DFT results

r2SCAN predicts that Tm4BS3 [Cmmm] has a shear modulus of 70 GPa and a Young's modulus (Y) of 169 GPa.

AMSET without the carriers' screening of phonons (r2SCAN's bands fitted to HSE06's, with spin-orbit coupling) predicts that Ag2Ga2Te3S [C2] has an n-type Seebeck coefficient S (10¹⁹ cm⁻³, 600 K, AMSET) of -150 μV K⁻¹, an intrinsic electron–polar-phonon scattering rate at 600 K of 40.8 per ps, a relative contribution of polar optical phonons to electron scattering in the pure crystal at 600 K of 92 % and an electrical conductivity at an electron concentration of 10¹⁹ cm⁻³ and 600 K (AMSET) of 274 S/cm.

r2SCAN predicts that CdPt3O6 [Cmmm] has a bulk elastic modulus of 220 GPa.

r2SCAN+rVV10 predicts that Be2TeS [I-42d] has a mean atomic volume of 18.1 A^3/atom.

r2SCAN gives Pd3Te4 [C2/m] a mean imaginary relative permittivity ε″ due to interband transitions in the 800–2500 nm range of 57.8, a mean absorption cross section per unit volume of a small sphere in water at wavelengths from 700 to 1350 nm of 3.3 μm² per μm³ and a mean absorption cross section per unit volume of a small sphere in water at wavelengths from 400 to 700 nm of 23.8 μm² per μm³.

r2SCAN gives MgZrAg [P4/nmm] a shear modulus of 42 GPa and a Young's modulus (Y) of 106 GPa.

HSE06 gives BaMg2Sb2 [P-3m1] a calculated smallest direct band-gap energy Eg,dir of 2.12 eV, a calculated energy gap including spin-orbit interaction of 1.15 eV, a density of 4.40 g/cm^3 and a formation energy with respect to competing phases of -111 meV per atom. Experiment gives it a density of 4.47 g/cm³ (Al2CaSi2 type, X-ray density).

r2SCAN predicts that Ho6WO12 [R-3] has a ΔEf of -3.67 eV atom⁻¹.